With DFT (PBEsol), we obtain for the (10-11) C surface (space group R-3) (3.9 Å film, hydrogen-capped) a surface energy relative to the bulk and H2 molecules of -1.591 J/m².
Calculations on the (0001) 2H-Si surface (9.5 Å film, hydrogen-capped) with DFT (PBEsol) (remark: doubtful: it includes the strain energy of another functional's geometry) yield a surface energy relative to the bulk and H2 molecules of 0.121 J/m².
With PET-OMat-S (machine-learned potential), we obtain for the (10-10) 4H-SiC surface (5.4 Å film, hydrogen-capped) a surface energy relative to the bulk and H2 molecules of -0.168 J/m².
With DFT (r2SCAN), we obtain for the (11-20) ordered Sn0.25Si0.75 surface (space group R3m) (8.1 Å film, hydrogen-capped) a surface energy relative to the bulk and H2 molecules of 0.107 J/m².
With DFT (PBEsol), we obtain for the (110) ordered Sn0.5Ge0.5 surface (space group F-43m) (4.3 Å film, hydrogen-capped) a surface energy relative to the bulk and H2 molecules of 0.412 J/m².
With PET-OMAD-S (machine-learned potential), we obtain for the (001) ordered Si0.5Ge0.5 surface (space group Pmma) (5.6 Å film, hydrogen-capped) a surface energy relative to the bulk and H2 molecules of 0.579 J/m².
With MACE-MPA-0 (machine-learned potential), we obtain for the (0001) 4H-Ge surface (space group P63/mmc) (20.0 Å film, hydrogen-capped) a surface energy relative to the bulk and H2 molecules of 0.295 J/m².
With PW91, we obtain for the (10-10) wurtzite SnC surface (9.2 Å film, hydrogen-capped) (remark: doubtful: it includes the strain energy of another functional's geometry) a surface energy relative to the bulk and H2 molecules of -0.307 J/m².